bare Mo(110) versus amorphous SiO2 with 4.1 OH per nm², initial uptake of MoOCl4 after the inhibitor aniline (100 Pa; a full layer wherever it stays), precursor at 10 Pa / transition-state theory on optB88-vdW//r2SCAN+rVV10 (no better than guessing on published processes) (remark: r2SCAN+rVV10 missed its lab check on sticking probabilities; first steps on ideal surfaces, not a film's selectivity; one patch of a glass that a learned potential made; the slab has a lower form; this approach missed its lab check on selectivity; uptake on Mo(110) may be too high) / log10[uptake rate on Mo(110) / uptake rate on SiO2] at 250 °C: 1.1 / log10[uptake rate on Mo(110) / uptake rate on SiO2] at 400 °C: 1.9